Calculated properties

We ran PBEsol on monoclinic strontium mercury tin germanide (Sr6Hg4SnGe3) [C2] and found that its density of states N(E) averaged over approximately EF ± 0.4 eV is 0.601 states/eV per atom and its energy of mixing ΔE_mix (reference states: Sr3Hg2Sn2 and Sr3Hg2Ge2, both in space group Immm) is 6.283 meV/atom.
When orthorhombic intermetallic FeRu3Co2Ni2 [Fmm2] is calculated with r²SCAN, the density of states N(E) averaged over approximately EF ± 0.4 eV is 1.051 states/eV per atom, the spin polarization near EF is -1.48 % and the maximum atom-resolved spin moment is 3.165 μB.
When hexagonal lutetium iridium boride (LuIr3B2) [P6/mmm] is calculated with r²SCAN, the density of states N(E) averaged over approximately EF ± 0.4 eV is 0.298 states/eV per atom.
When monoclinic intermetallic BaSr2Mg [C2/m] is calculated with HSE06, the density of states N(E) averaged over approximately EF ± 0.4 eV is 0.966 states/eV per atom.
We ran HSE06 on a neutral arsenic-site vacancy (site 3 of 3) in tetragonal lanthanum palladium gold arsenide (La2Pd3AuAs4) [P-4m2] (30 atoms/cell) and found that its density of states N(E) averaged over approximately EF ± 0.4 eV is 0.307 states/eV per atom.
We ran BEEF-vdW on tetragonal hafnium tantalum nitride (HfTa2N) [P4/nmm] and found that its density of states N(E) averaged over approximately EF ± 0.4 eV is 0.686 states/eV per atom.
When orthorhombic strontium palladium gallium germanide (Sr2Pd3GaGe4) [C222] is calculated with PBEsol, the density of states N(E) averaged over approximately EF ± 0.4 eV is 0.424 states/eV per atom.
When trigonal intermetallic ZrNi3Zn2 [P-3m1] is calculated with r²SCAN, the density of states N(E) averaged over approximately EF ± 0.4 eV is 0.616 states/eV per atom.
When a substitutional zirconium impurity at the hafnium site in tetragonal intermetallic ScHf2Pt9 [P4/mmm] (1 in every 8 substituted) is calculated with PBEsol (remark: doubtful), the density of states N(E) averaged over approximately EF ± 0.4 eV is 0.370 states/eV per atom.
We ran LDA on a neutral aluminum-on-germanium antisite defect in trigonal cobalt aluminum germanide (CoAl6Ge2) [P31m] (27 atoms/cell) and found that its density of states N(E) averaged over approximately EF ± 0.4 eV is 0.270 states/eV per atom.
We ran r2SCAN+D3(BJ) on a neutral molybdenum-site vacancy in tetragonal intermetallic ZrMoAl6 [P4/mmm] (32 atoms/cell) and found that its density of states N(E) averaged over approximately EF ± 0.4 eV is 0.250 states/eV per atom.
When a substitutional gallium impurity at the boron site in tetragonal vanadium tungsten boride (VW2B2) [P4/mbm] (1 in every 12 substituted) is calculated with r2SCAN+SOC, the density of states N(E) averaged over approximately EF ± 0.4 eV is 0.428 states/eV per atom.